First-principles data

PET-MAD-S 1.6 (machine-learned potential) predicts that a (100)-oriented surface of LaNiCuSi2 (space group I-4m2, tetragonal) (8.2 Å thick film) has a surface energy of 1.4 J/m².